Calculated properties

| crystal | case | functional | remark | log10[uptake rate on Co(0001) / uptake rate on SiO2] at 150 °C | log10[uptake rate on Co(0001) / uptake rate on SiO2] at 250 °C | log10[uptake rate on Co(0001) / uptake rate on SiO2] at 350 °C |
|---|---|---|---|---|---|---|
| clean Co(0001) vs. amorphous SiO2 with 4.1 OH/nm² | initial uptake of bis(tert-butylimido)bis(dimethylamido)molybdenum with no inhibitor, precursor pressure of 10 Pa | transition-state theory on optB88-vdW//r²SCAN+rVV10 (no better than guessing on published processes) | r2SCAN+rVV10 missed its lab check on sticking probabilities; first steps on ideal surfaces, not a film's selectivity; one patch of a glass that a learned potential made; the slab has a lower form; this approach missed its lab check on selectivity; uptake on Co(0001) may be too high; uptake on SiO2 may be too high | 0.0 | 0.0 | 0.0 |